{"formula": "Mo1 Se1 Te1", "sg": "P-3m1", "case": "+2.4% isotropic strain within the (0001) plane", "xc": "PBE0@PBE", "calculated smallest direct gap [eV]": 2.204}
{"formula": "Ag2 Bi2 O3 S1", "sg": "Imm2", "xc": "HSE06@PBE", "calculated smallest direct gap [eV]": 0.964}
{"formula": "Hg2 Pb3 Te5", "sg": "C2/m", "xc": "MACE-MPA-0 (machine-learned potential)", "formation energy [eV per atom]": -0.25}
{"formula": "Cl1 P1 Zn2", "sg": "P3m1", "case": "-3.6% isotropic strain within the (0001) plane", "xc": "MACE-MPA-0+D3(BJ) (machine-learned potential)", "volume [Å³ per atom]": 21.1}
{"formula": "M'-YTaO4", "xc": "LDA", "remark": "doubtful: it includes the strain energy of another functional's geometry", "energy relative to the P-4m2 structure [meV/atom]": -181.1}
{"formula": "Ag3 Bi2 Cs3", "sg": "P-6m2", "xc": "PBE", "volume [Å³ per atom]": 43.7}
{"formula": "MnP-type NiSi", "sg": "Pnma", "case": "+1% isotropic strain within the (001) plane", "xc": "PBE", "longest distance from Ni to its first shell of neighbours [Å]": 2.715, "strain normal to the (001) plane [%]": -0.880}
{"formula": "half-Heusler LuPtSb", "sg": "F-43m", "xc": "LDA", "formation energy [eV per atom]": -1.20}
{"formula": "As3 Ga1 In2", "sg": "Imm2", "xc": "LDA", "volume [Å³ per atom]": 25.7}
{"formula": "WMo3N4", "sg": "P-3m1", "case": "-2.25% uniaxial strain along [0001], other dimensions held", "xc": "r2SCAN", "mean distance to the nearest neighbour [Å]": 2.144, "shortest distance from N to its first shell of neighbours [Å]": 2.123, "longest distance from N to its first shell of neighbours [Å]": 2.190}
{"formula": "Al2PAs", "sg": "R3m", "case": "+1.5% biaxial strain in the (0001) plane", "xc": "PBEsol", "energy relative to the unstrained cell [meV/atom]": 5.017, "mean in-plane stress, positive in tension [GPa]": 2.472}
{"formula": "InNbC2", "sg": "P63mc", "case": "+1.2% biaxial strain in the (11-20) plane", "xc": "vdW-DF-C09", "remark": "doubtful", "hole mass (harmonic mean over directions) [m_e]": 0.835}